Calculated properties

When a single B ↔ Si site swap in tetragonal Mn5SiB2 [I4/mcm, tetragonal] (charge: 0) is calculated with r2SCAN, the energy to exchange two nearby atoms is 1.58 eV. We ran r²SCAN+rVV10 with HSE06 band edges on the V_Zn defect in hexagonal zinc telluride [P6_3mc, hexagonal] and found that its transition level above valence band (0/-1) is 0.03 eV, its transition level below conduction band (0/-1) is 2.31 eV, its transition level above valence band (-1/-2) is 0.38 eV and its transition level below conduction band (-1/-2) is 1.96 eV. We ran r2SCAN on the neutral V_Zr defect in rhombohedral zirconium aluminum carbide (Zr3Al4C6) [R-3m, rhombohedral] (Zr-rich growth conditions, 6c site at fractional coordinates (0, 0, 0.39)) and found that its unrelaxed formation energy is 9.87 eV and its change of net moment is 0.0 μB. When the Sn_Cu defect in cubic copper tin tungsten selenide (Cu6SnWSe8) [F-43m, cubic] is calculated with r²SCAN with HSE06 band edges (remark: further charges may be stable), the transition level above valence band (+1/0) is 1.03 eV and the transition level below conduction band (+1/0) is 0.02 eV. When the (10-10) surface plane of hexagonal intermetallic Y6GaBi2 [P-62m, hexagonal] (Y termination above Bi) is calculated with r²SCAN+rVV10, the work function is 3.3 eV. When the (110) surface plane of orthorhombic lithium iron silicate (Li2FeSiO4) [Pmn2_1, orthorhombic] (Fe termination above O) is calculated with r²SCAN+U, the surface energy is 0.8 J/m2. When the (100) surface plane of Heusler Ni2NbSn (half a layer of Ni termination above NbSn) is calculated with r2SCAN, the surface energy is 1.9 J/m2. When the Au_i defect in B-tantalum pentoxide is calculated with r²SCAN with HSE06 band edges (remark: further charges may be stable), the unpaired electrons (charge +4) is 1, the unpaired electrons (charge +3) is 0.00 and the unpaired electrons (charge +1) is 0.00. When scandium dissolved at low concentration in hexagonal hafnium (Hf) [P6/mmm, hexagonal] is calculated with r2SCAN (remark: it replaces Hf), the heat of solution from its element is 0.06 eV and the change of volume is 0.7 Å³ per solute atom. We ran HSE06 on the (101) surface plane of orthorhombic La5CuTi2O7S5 [Pnma, orthorhombic] (S (out of LaS) termination above La (out of LaS) and OS, from the bulk band edges) and found that its electron affinity is 3.0 eV. When the V_Zn defect in monoclinic Zn2Sn2As3N [C2, monoclinic] (chemical potentials set by the host's decomposition products) is calculated with r²SCAN with HSE06 band edges (remark: further charges may be stable), the formation energy with Fermi level in mid gap is 2.27 eV. When Ge (Fd-3m) is measured, the ionisation energy is 4.8 eV (vacuum-cleaved surface). We ran r2SCAN on the (100) surface plane of germanium-III (Ge termination above Ge, Ge and Ge, from the bulk band edges) and found that its ionization energy is 4.9 eV. We ran r²SCAN with HSE06 band edges on N on O's site in Ba2BiSbO6 [C2/m] (site 8j at 0.03 0.27 0.3) and found that its transition level above valence band (0/-1) is 0.69 eV and its transition level below conduction band (0/-1) is 2.12 eV. We ran r2SCAN on the (101) surface plane of orthorhombic sodium magnesium nickel hydride (Na2Mg2NiH6) [Pnma, orthorhombic] (Na termination above 2 H (out of NaH2), Na, Na (out of NaH2) and NaH3, from the bulk band edges) and found that its electron affinity is 0.7 eV. When the (01-120) surface plane of rhombohedral CdIn4P4Se [R3m, rhombohedral] (CdIn4P4Se termination above CdIn4P4Se, from the bulk band edges) is calculated with r²SCAN+rVV10, the electron affinity is 4.5 eV. We ran r2SCAN on the (001) surface plane of orthorhombic intermetallic YFeNi4 [Cmmm, orthorhombic] (YNi2 termination above FeNi2) and found that its work function is 4.1 eV. When the (001) surface of AgCuHgSnSe4 [I-4] (ending in Ag (out of AgHg) over 2 Se and, on the other side, ending in Hg (out of AgHg) over 2 Se) is calculated with r²SCAN+rVV10, the mean surface energy is 0.51 J/m² and the mean tensile surface stress averaged over directions is 0.0 N/m. When the Si_V defect in orthorhombic barium vanadium nitride (Ba2VN3) [Cmce, orthorhombic] is calculated with HSE06, the transition level above valence band (+1/0) is 0.15 eV, the transition level below conduction band (+1/0) is 2.25 eV, the transition level above valence band (0/-1) is 0.57 eV and the transition level below conduction band (0/-1) is 1.83 eV. When the (001) surface plane of monoclinic intermetallic Ba5Ag2 [C2/c, monoclinic] (BaAg termination above Ba) is calculated with r2SCAN, the surface energy is 0.4 J/m2. We ran PBE0 on the W_Hf defect in monoclinic ordered Hf0.5Zr0.5O2 [Pc, monoclinic] (chemically ordered alloy) (remark: some electrons of W_Hf(-3) may be the host's own) and found that its metastable transition level above valence band (-2/-3) is 5.39 eV. When the Se_S defect in orthorhombic AuAsS [Pca2_1, orthorhombic] (optimal growth conditions for forming the defect) is calculated with r²SCAN+rVV10 with HSE06 band edges, the formation energy with Fermi level at valence band top (charge 0) is -0.01 eV and the formation energy with Fermi level at valence band top (charge -2) is 2.44 eV. We ran r²SCAN+rVV10 on the (0001) surface plane of trigonal Na2(NH3)2B12H12 [P-3m1, trigonal] (3 H termination above N and 3 H) and found that its outer atoms move out from slab middle (H) is -0.06 Å. When the (0001) surface of LaY2Ni9 [R-3m] (ending in 3 Ni over Y) is calculated with r2SCAN, the work function is 4.6 eV. When the (210) surface plane of orthorhombic calcium peroxide (CaO2) [Pna2_1, orthorhombic] (O termination above Ca, from the bulk band edges) is calculated with r2SCAN, the electron affinity is 0.5 eV. When the (010) surface plane of orthorhombic sodium cadmium chloride (Na2CdCl4) [Pbam, orthorhombic] (Cl termination above Cd, from the bulk band edges) is calculated with HSE06, the electron affinity is 3.2 eV. We ran r2SCAN on the (110) surface plane of monoclinic bismuth oxide (Bi3O5) [C2/m, monoclinic] (O termination above Bi) and found that its surface energy is 0.5 J/m2. When the (2-21) surface of Ca4HfN4 [P-1] (ending in CaN (out of Ca4HfN4) over Ca3HfN3 (out of Ca4HfN4) and Ca4HfN4) is calculated with r2SCAN, the surface energy is 1.6 J/m2. We ran HSE06 on the (001) surface plane of monoclinic barium magnesium aluminum arsenide (Ba2MgAl2As4) [C2/m, monoclinic] (Ba termination above As, from the bulk band edges) (remark: The ionisation energy lies outside the usual range, so it may be wrong) and found that its ionization energy is 1.6 eV. When the (010) surface plane of orthorhombic lanthanum magnesium zinc selenide (La2MgZnSe5) [Cmc2_1, orthorhombic] (Se termination above Se, from the bulk band edges) is calculated with r2SCAN, the ionization energy is 5.9 eV. We ran HSE06 on a C_O-V_O pair in monoclinic zirconia [P2_1/c, monoclinic] (remark: C_O–v_O(+8) is lower with its parts further apart; the host may rearrange around C_O–v_O(+8); C_O–v_O(+8) may not be converged) and found that its net spin moment (charge +8) is 0 μB. We ran r²SCAN with HSE06 band edges on the Sc_W defect in tetragonal scandium tungsten oxide (Sc2WO6) [P4_2/mnm, tetragonal] (remark: further charges may be stable) and found that its emission width at 300 K (electron capture at charge -2) is 0.64 eV. We ran r²SCAN+rVV10 with HSE06 band edges on the P_S defect in orthorhombic GeAsS [Pnna, orthorhombic] (optimal growth conditions for forming the defect) and found that its formation energy with Fermi level in mid gap is 0.99 eV.